Computed values

Formula  Case  Method  Quadrupole coupling eQVzz/h of ⁶⁹Ga [MHz]  Net spin on the atom (in its Voronoi cell) [electrons]
GaN  Ca_Ga-Mn_Ga, charge +1, spin 1, about Cs symmetry, nucleus: Ga with 4 N at 1.92 to 2.03 Å, 3.2 Å from the atom with the most spin, mean of 2 alike  PBEsol on HSE06 geometries  24.4  0.010
monoclinic Ga2O3  Tc on Ga's site, charge +2, spin 1, on the Ga site with 6 O at a mean 2.00 Å, about C1 symmetry, nucleus: Ga with 4 O at 1.82 to 1.87 Å, 3.39 Å from the atom with the most spin  PBEsol on HSE06 geometries  20.4  0.009